Computed values

Compound	Symmetry	Case	Method	Remark	Result
Ir₇Pb	Fm-3m, #225	-	r²SCAN	-	Voigt–Reuss–Hill shear modulus 168.9 GPa; Young's modulus (Voigt–Reuss–Hill average) 429.6 GPa; elastic modulus C11 484.6 GPa; elastic modulus C12 227.9 GPa; elastic modulus C44 203.0 GPa; Poisson's ratio from the Hill-averaged bulk and shear moduli 0.272
WCu₈	I4/mmm, #139	-	EAM (force field)	doubtful: it relaxed to a cell whose proportions differ from the given one's by over 8%; without LO-TO splitting	highest optical phonon frequency at Γ 242 cm⁻¹
LaFeSi	P4/nmm, #129	biaxially strained by +3% in the (100) plane	HSE	-	average volume per atom 21 Å^3/atom
LaIr₂Zn₂	I4/mmm, #139	-	N12	-	wavenumber of the lowest-lying optical phonon at the Brillouin zone centre (negative if imaginary) 23.44 cm⁻¹